Simulation summary

addition reaction MoO2Br2 + NH3 → Mo(NH2O)(OH)Br2 in the gas phase / PW6B95-D3(BJ)//ωB97X-D3(BJ) (remark: not checked against measurements; part of the path wasn't followed, so the barrier may be higher) / transition-state enthalpy at 298 K (relative to the separated reactants, triplet path, step 2 of 2) 282.3 kJ/mol
gas-phase reaction Zr(N(CH3)2)4 + cyclo[OSiH2OSiH2] → Zr(OSiH2OSiH2N(CH3)2)(N(CH3)2)3, second reactant: a molecular model of a siloxane ring of two Si; surface modeled: silica / r2SCAN-D4//ωB97X-D3(BJ) (remark: not checked against measurements) / transition-state enthalpy at 298 K (relative to the separated reactants, singlet path, step 2 of 2) -119.6 kJ/mol
gas-phase ligand exchange between Ni(CH2CHCH2)Cp and AlH3 to form NiHCp and AlH2(CH2CHCH2) / ωB97M-V//ωB97X-D3(BJ) (remark: not checked against measurements; spin-contaminated) / transition-state enthalpy at 298 K (relative to the separated reactants, singlet path, step 1 of 2) -2.9 kJ/mol
oxidative addition reaction PtCl2(CO) + H2 → PtH2Cl2(CO) in the gas phase / r2SCAN-D4//ωB97X-D3(BJ) (remark: the same calculation in ωB97M-V missed its lab check on activation energies) / transition-state enthalpy at 298 K (relative to the separated reactants, singlet path, step 2 of 2) 1.4 kJ/mol
the gas-phase protolysis Ru(C2H5)Cp(CO)2 + HCOOH → Ru(HCOO)Cp(CO)2 + C2H6 / r2SCAN-D4//ωB97X-D3(BJ) (remark: the same calculation in ωB97M-V missed its lab check on activation energies; one step's saddle wasn't found in DFT) / transition-state enthalpy at 298 K (relative to the separated reactants, singlet path, step 1 of 2) 97.1 kJ/mol
gas-phase conversion of NbBr5 to Nb(NH2NH)Br4 via protonolysis by N2H4 with release of HBr / ωB97M-V//ωB97X-D3(BJ) (remark: this method missed its lab check on activation energies) / transition-state enthalpy at 298 K (relative to the separated reactants, singlet path, step 2 of 2) -48.3 kJ/mol
formation of Rh(CH2CHCH2)2(N(CH3)2) and SiH3CH2CHCH2 from Rh(CH2CHCH2)3 and SiH3N(CH3)2 by gas-phase ligand exchange / PBE0-D3(BJ)//ωB97X-D3(BJ) (remark: not checked against measurements) / transition-state enthalpy at 298 K (relative to the separated reactants, singlet path, step 2 of 2) 121.8 kJ/mol
addition reaction MoO2Br2 + HCHO → Mo(HCOO)(OH)Br2 in the gas phase / PW6B95-D3(BJ)//ωB97X-D3(BJ) (remark: not checked against measurements) / transition-state enthalpy at 298 K (relative to the separated reactants, singlet path, step 1 of 2) 70.5 kJ/mol
gas-phase ligand exchange Pt(CH3)3Cp + AlH3 → PtH(CH3)2Cp + AlH2(CH3) / ωB97M-V//ωB97X-D3(BJ) (remark: not checked against measurements) / transition-state enthalpy at 298 K (relative to the separated reactants, singlet path, step 1 of 2) 35.9 kJ/mol
the gas-phase protolysis Pt(CH3)3Cp + HCl → Pt(CH3)2CpCl + CH4 / r2SCAN-D4//ωB97X-D3(BJ) (remark: the same calculation in ωB97M-V missed its lab check on activation energies) / transition-state enthalpy at 298 K (relative to the separated reactants, singlet path, step 1 of 2) 103.2 kJ/mol
gas-phase reaction WF6 + Si(OCH3)(OSiH3)3 → W(CH3O)F5 + SiF(OSiH3)3, second reactant: a molecular model of a methoxy group; surface modeled: silica / r2SCAN-D4//ωB97X-D3(BJ) (remark: not checked against measurements; part of the path wasn't followed, so the barrier may be higher) / transition-state enthalpy at 298 K (relative to the separated reactants, singlet path) 45.0 kJ/mol
ligand redistribution MoF6(g) + AlCl3(g) → MoClF5(g) + AlCl2F(g) / r2SCAN-D4//ωB97X-D3(BJ) (remark: not checked against measurements) / transition-state enthalpy at 298 K (relative to the separated reactants, singlet path, step 2 of 2) -5.1 kJ/mol
gas-phase metathesis TiI4 + Al(N(CH3)2)3 → Ti(N(CH3)2)I3 + Al(N(CH3)2)2I / r2SCAN-D4//ωB97X-D3(BJ) (remark: not checked against measurements; part of the path wasn't followed, so the barrier may be higher) / transition-state enthalpy at 298 K (relative to the separated reactants, singlet path) -10.9 kJ/mol
the gas-phase ligand exchange TiBr4 + SiH2Cl2 → TiHBr3 + SiHBrCl2 / ωB97M-V//ωB97X-D3(BJ) (remark: not checked against measurements; part of the path wasn't followed, so the barrier may be higher) / transition-state enthalpy at 298 K (relative to the separated reactants, singlet path) 112.3 kJ/mol
gas-phase ligand exchange Pt(CH3)2(cod) + Si2H6 → PtH(CH3)(cod) + CH3SiH2SiH3, cod: 1,5-cyclooctadiene / r2SCAN-D4//ωB97X-D3(BJ) (remark: not checked against measurements; part of the path wasn't followed, so the barrier may be higher) / transition-state enthalpy at 298 K (relative to the separated reactants, singlet path, step 1 of 2) 54.0 kJ/mol
the gas-phase silylation RuCp2 + SiH4 → Ru(SiH3)Cp + CpH / PW6B95-D3(BJ)//ωB97X-D3(BJ) (remark: not checked against measurements) / transition-state enthalpy at 298 K (relative to the separated reactants, singlet path, step 2 of 2) 161.1 kJ/mol
ligand redistribution TaBr5(g) + AlH3(g) → TaHBr4(g) + AlH2Br(g) / CCSD(T)//ωB97X-D3(BJ) (remark: not checked against measurements; its basis overbinds saddles with such heavy atoms, so the barrier is probably too low) / transition-state enthalpy at 298 K (relative to the separated reactants, singlet path, step 2 of 2) -101.6 kJ/mol
the gas-phase insertion MoO2I2 + SiCl2 → MoO2(SiCl2I)I / CCSD(T)//ωB97X-D3(BJ) (remark: the same calculation in ωB97M-V missed its lab check on activation energies; a lower saddle may exist; its basis overbinds saddles with such heavy atoms, so the barrier is probably too low) / transition-state enthalpy at 298 K (relative to the separated reactants, singlet path, step 2 of 2) -71.4 kJ/mol
gas-phase oxidative addition Ru(Me-amd)2(CO) + HCl → RuH(Me-amd)2Cl(CO), Me-amd: N,N'-dimethylacetamidinate / PBE0-D3(BJ)//ωB97X-D3(BJ) (remark: the same calculation in ωB97M-V missed its lab check on activation energies; part of the path wasn't followed, so the barrier may be higher; one step's saddle wasn't found in DFT) / transition-state enthalpy at 298 K (relative to the separated reactants, singlet path, step 1 of 2) -16.5 kJ/mol
gas-phase conversion of NbI5 to Nb(NH2NH)I4 via protonolysis by N2H4 with release of HI / r2SCAN-D4//ωB97X-D3(BJ) (remark: the same calculation in ωB97M-V missed its lab check on activation energies) / transition-state enthalpy at 298 K (relative to the separated reactants, singlet path, step 1 of 2) -55.4 kJ/mol
gas-phase ligand exchange Ir(acac)(cod) + Si2H6 → IrH(cod) + CH3C(O)CHC(CH3)OSiH2SiH3, acac: acetylacetonate, cod: 1,5-cyclooctadiene / ωB97M-V//ωB97X-D3(BJ) (remark: not checked against measurements) / transition-state enthalpy at 298 K (relative to the separated reactants, singlet path, step 2 of 2) 68.4 kJ/mol
the gas-phase reaction Ru(C2H5)Cp(CO)2 + SiCl(OSiH3)3 → RuCpCl(CO)2 + Si(OSiH3)3(CH2CH3), second reactant: a molecular model of a chloride; surface modeled: silica / PBE0-D3(BJ)//ωB97X-D3(BJ) (remark: not checked against measurements) / transition-state enthalpy at 298 K (relative to the separated reactants, singlet path, step 1 of 2) 156.3 kJ/mol
ligand redistribution MoOF4(g) + AlH3(g) → MoH(O)F3(g) + AlH2F(g) / PBE0-D3(BJ)//ωB97X-D3(BJ) (remark: not checked against measurements) / transition-state enthalpy at 298 K (relative to the separated reactants, singlet path, step 2 of 2) -112.0 kJ/mol
gas-phase ligand exchange Pt(acac)2 + SiH2Cl2 → Pt(acac)Cl + SiH2ClOC(CH3)(CHC(CH3)(O)), acac: acetylacetonate / PBE0-D3(BJ)//ωB97X-D3(BJ) (remark: not checked against measurements) / transition-state enthalpy at 298 K (relative to the separated reactants, singlet path, step 2 of 2) 84.7 kJ/mol